r2SCAN+rVV10 predicts that C36H34O2 (P-1) has an average Bader charge of C of 0.03 e, an average Bader charge of H of 0.04 e and an average Bader charge of O of -1.17 e.

r2SCAN predicts that La2MnRhSi4 (Amm2) has a logarithmic derivative of the magnetic moment with respect to volume of 0.74 and a bulk modulus of elasticity of 105 GPa.

HSE06 predicts that ordered AuIn0.5Ga0.5O3 (No. 15) has a theoretical band gap of 2.7 eV.

r2SCAN predicts that CoNi5Pd12 (No. 65) has a μ_0M_s of 0.52 T and a Fermi-level spin polarization of -72 %.

r2SCAN gives YNiRhSi2 (I-4m2) a logarithmic derivative of the magnetic moment with respect to volume of 2.44 and a bulk modulus of elasticity of 152 GPa.

GW (G0W0@r2SCAN) predicts that SrPr2Sc2O7 (No. 139) (remark: 4f levels left out) has a theoretical smallest direct band-gap energy E_g,dir of 5.80 eV, a quasiparticle weight at the valence band maximum of 0.76 and a quasiparticle renormalization factor Z at the CBM of 0.84.

r2SCAN+U+rVV10 gives RbCuFe2Br8 (No. 12) a maximum sphere-projected spin moment of 3.84 μ_B.

r2SCAN predicts that CsCl-type CaHg (No. 221) has a lightness in the CIE L*a*b* color space of 85, a CIELAB red-green coordinate a* of 5, a b* (CIELAB color) of 13 and a C* of 14.

r2SCAN predicts that neptunium hexaboride (No. 221) has a volume-normalized absorption cross section of a small nanosphere in water (400–700 nm) of 17 μm²/μm³ and a volume-normalized absorption cross section of a small nanosphere in water (700–1350 nm) of 5.8 μm²/μm³.

r2SCAN predicts that BaYPd2Al4 (No. 38) has a volume-normalized absorption cross section of a small nanosphere in water (400–700 nm) of 20 μm²/μm³ and a volume-normalized absorption cross section of a small nanosphere in water (700–1350 nm) of 7.1 μm²/μm³.

r2SCAN gives BaAuH2 (No. 14) a Ba 5p orbital occupancy per atom of 6.0, a normalized first moment of the occupied Ba 5p projected density of states about the VBM of -12.63 eV, an Au 5d orbital occupancy per atom of 9.7, a normalized first moment of the occupied Au 5d projected density of states about the VBM of -3.48 eV, a H 1s orbital occupancy per atom of 1.5 and a normalized first moment of the occupied H 1s projected density of states about the VBM of -2.46 eV.

r2SCAN+rVV10 predicts that TlInI2 (No. 38) has a shear modulus G of 9.2 GPa, a modulus of elasticity of 23.8 GPa, a transverse contraction ratio of 0.29, a volumetric mass density of 6.38 g/cm^3, a bulk modulus of elasticity of 18.8 GPa and a universal elastic anisotropy (A_U) of 2.0.